GGA-PBE run on In3Al4PAs6 (Cm) finished: harmonic mean of the directional hole effective masses = 0.144 m_e